Within DFT-LDA, KO3RbSn2 in R-3m, no. 166 is found to have an elastic Debye temperature of 275.8 K.

Mg6GaAl3O12 in Cm was studied in MACE-MPA-0 (machine-learned potential), where its elastic Debye temperature equals 549.0 K.

AgCoSb2 in P-3m1, no. 164 was studied in DFT-LDA, where its elastic Debye temperature equals 263.2 K.

Within WC, Li4N2Sr in I41/amd, no. 141 is found to have an elastic Debye temperature of 496.3 K.